We ran r²SCAN+rVV10 on rescaled r²SCAN geometries on P trapped at a vacancy of Zr in ZrN [Fm-3m] (P next to 1 N) (remark: not checked against measurements) and found that its binding energy E_b between the vacancy and the P interstitial (zero-point vibrations omitted, positive if binding is favourable) is 2.73 eV and its P–vacancy binding energy (relative to interstitial P, positive for attraction, with r2SCAN ZPE correction) is 2.76 eV.

When the reaction WF6 → WF5* + F* (dissociative adsorption) on bare α-quartz SiO2(0001), closed by siloxane bridges (1.44 nm² cell) is calculated with transition-state theory on rev-vdW-DF2//r²SCAN+rVV10 (remark: r2SCAN+rVV10 missed its lab check on barriers; may be largely strain), the log10 surface reaction rate constant (s⁻¹, from the adsorbed state, 300 °C) is -11.1 and the log10 surface reaction rate constant (s⁻¹, from the adsorbed state, 400 °C) is -7.8.

We ran r²SCAN with semicore states on an O atom (bonded to 3 In at 2.07 to 2.11 Å) (the lower in coupling of 2 such) in In2O3 with an amorphous structure (quenched structure 7, no defects) (remark: such values missed their lab check; a learned potential made the glass) and found that its C_Q (e²qQ/h) of ¹⁷O is 4.75 MHz.

When the removal of one surface atom as SiF3(g) on HF-dosed-and-adsorbed Si(100)(2×1)-H (one H atop each dimer atom, 2.5 HF taken up per nm²) (1.18 nm² surface cell) is calculated with r²SCAN+rVV10 (remark: not checked against measurements; a rebuilt layer, which a real surface needn't reach; an upper bound), the energy cost of removal at the easiest site found, with any ligands abstracted from the surface is 3.27 eV.

When FE-phase ZrO2 (Pca21) with [Al] = 6.25% of cation sites, compensating [V_O] = 1.56% of O sites and the dopants filling consecutive cation c-planes one by one (Zr30Al2O63 supercell, zero stress) is calculated with DFT (LDA) (remark: not checked against measurements), the mean optical dielectric constant is 5.36.

When monoclinic (P21/c) Hf0.5Zr0.5O2 with Ti on 12.5% of the cation sites (clamped to the polar phase's (111) plane at 0% biaxial strain, in its own lowest orientation, one quasi-random Hf14Zr14Ti4O64 cell) is calculated with r²SCAN+rVV10 (remark: not checked against measurements; the monoclinic phase is strongly distorted), the total energy relative to the ferroelectric orthorhombic (Pca2_1) film is 23.0 meV per formula unit.

We ran harmonic transition-state theory on rev-vdW-DF2 on CH2C* decomposition to CH2* + C* on Si-terminated HfSi (210) (axes ordered b < c < a) (remark: this method missed its lab check on barriers; the surface itself rearranges) and found that its common logarithm of the rate constant of the back reaction in s⁻¹ per site, at 300 °C and unit coverages is -0.2.

We ran PBE0-D3(BJ) on r²SCAN+rVV10 geometries on the reaction Si-C + HBr → Si-Br + H-C of one molecule with one Si-C bond in OSG network (SiCOH) of composition Si32C16O48H32 whose bridging units are 25% CH2 (at a typical Si–C linkage of 1.85 Å, target Si bonded to 2 O and 2 C, leaving C to 2 H and 2 Si, with Si–C–X angles of 109°, 109° and 110°) (remark: barely checked against measurements; the glass is a bond-switching model; probably about 0.2 eV too low, to judge by coupled cluster on molecules) and found that its transition-state energy relative to the gas-phase molecule and pristine glass is 1.46 eV and its activation energy relative to the molecule's lowest-energy state next to the bond is 1.26 eV.

We ran DFT-HSE06 on a Sn_C-Be_C pair in C [Fd-3m, cubic] (charge +1, spin 1/2, about Cs symmetry, nucleus: C with 4 C at 1.52 to 1.56 Å, 1.52 Å from the atom with the most spin, mean of 2 alike) and found that its ¹³C Fermi contact term a is -7.08 MHz, its dipolar ¹³C hyperfine coupling constant T (A∥ = a_iso + 2T) is 2.78 MHz, its net spin within the atom's Voronoi cell is 0.014 electrons, its s contribution to the site's PAW-sphere spin magnetisation is -0.001 electrons and its integrated p spin density inside the atomic PAW sphere is 0.009 electrons.

We ran r²SCAN ΔSCF on r²SCAN+rVV10 geometries on a C atom (bonded to O and 2 C; one of 2 alike) of intact adsorbed Ru(acac)3 on pristine molybdenum (110) substrate (0.65 nm⁻² coverage) (remark: not checked against measurements; partly dissociated, with a bond stretched by over 18%; at best metastable, as a reacted form is lower) and found that its carbon 1s chemical shift (initial-state part, relative to carbon bonded to 4 H in CH4 vapour, after adding the work function of the surface without adsorbates) is 4.07 eV.

We ran r²SCAN+rVV10 on a C atom (bonded to 2 H, N and C) of intact adsorbed BuNH2 on hydroxylated anatase TiO2(001) slab with 4.7 terminally bound OH per nm² of surface (0.78 nm⁻² coverage) (remark: the real surface's full reconstruction is left out; at best metastable, as a reacted form is lower) and found that its shortest C–H bond is 1.09 Å, its d_max(C–H) is 1.10 Å, its length of the C–N bond is 1.48 Å, its C–C bond length is 1.52 Å and its Δz above the uppermost heavy atom of the adsorbate-free surface is 1.6 Å.

When the reaction Ir(CH2CHCH2)3* + O* → Ir(CH2CHCH2)2(CH2CHCH)* + OH* on Ir(211) precovered with 7.7 O per nm² (1.82 nm² cell) is calculated with harmonic transition-state theory on RPBE//rev-vdW-DF2 (remark: a lower path, on which other bonds change too, may exist; may be too fast, as any rise to the separated fragments isn't counted), the log10 of the forward reaction rate per site in s⁻¹ at unit coverages and 200 °C is -20.4, the log10 of the forward reaction rate per site in s⁻¹ at unit coverages and 300 °C is -14.9 and the log10 of the forward reaction rate per site in s⁻¹ at unit coverages and 400 °C is -11.0.